DFT results

formula, space group, method, result
NiAgIn, Cmcm, DFT (r2SCAN), width of the photon-energy range with hyperbolic dispersion 0.00 eV; mean imaginary dielectric constant ε₂ due to interband transitions at wavelengths of 800 to 2500 nm 15
Mg7In3, C2/m, DFT (r2SCAN), CIELAB lightness 94; CIELAB a* 0.00; b* value 1; C* (CIELAB color) 1